Computed values

fcc Rh Σ11 (113)[1-10] symmetric tilt grain boundary containing O solute, A = 0.84 nm² per solute by RPBE (remark: the same calculation in r2SCAN missed its lab check) → E_seg,min (from a bulk Rh interstitial site, negative if bound) -0.55 eV